When Fe interstitial inside the layer of free-standing monolayer 1T-SnS₂ is calculated with r2SCAN+rVV10 (remark: a further charge may be stable), the most stable charge with Fermi level in mid gap is 1 e.